Computed values

Crystal, Symmetry, Functional, Rigidity modulus [GPa], Elastic modulus (E) [GPa]
ScAl16N17, Cmc21, r²SCAN, 123, 308
AlSnF5, "P2/c, No. 13", r²SCAN, 17, 40